Calculated properties

crystal & symmetry & case & theory & remark & result \\
\hline
GaInPAs & Pmm2 & -1% equibiaxial strain in (100) & DFT-PBE & - & unit cell dimension a 4.137 angstrom; unit cell dimension b 4.097 angstrom; c-axis length 5.821 angstrom; volumetric mass density 4.888 g/cm³; mean NN distance 2.475 angstrom; shortest P nearest-neighbour distance 2.433 angstrom \\
PbZnH4 & P4/mmm & - & AM05 & doubtful: it relaxed to a cell whose proportions differ from the given one's by over 8% & formation energy per atom 0.52 eV per atom \\